Within HSE06, PbZn$_{3}$SSe$_{3}$ (space group Pmm2) (+1.5% uniaxial strain along [010], other dimensions held) is found to have a calculated smallest direct gap of 2.324 eV and a hole mass (harmonic mean over directions) of 0.673 m_e.
KRb2Ag3BiSb (space group No. 160) was studied in optB88-vdW, where its hole mass (harmonic mean over directions) equals 0.743 m_e.
Within rev-vdW-DF2, KSbI4 (space group C2/m) is found to have a bulk modulus of 12 GPa.
Within LDA, NaAgI$_{6}$ (space group P$\bar{1}$) is found to have a calculated smallest direct gap of 0.420 eV.
La$_{3}$ScTi$_{5}$Ga$_{6}$ (space group F222) was studied in r2SCAN, where its net magnetic moment equals 0.40 μB/atom.
Within PET-OMAD-S (machine-learned potential), BaCa$_{3}$Mg$_{4}$Bi$_{4}$H$_{4}$ (space group I4mm) is found to have a volume of 22.4 Å³/atom.
VRhCoNi (space group Pmmm) was studied in PBEsol, where its formation energy equals -0.28 eV/atom.
Within PBEsol, Ti$_{3}$MoAl$_{2}$ (space group Cmmm) is found to have a bulk modulus of 141 GPa.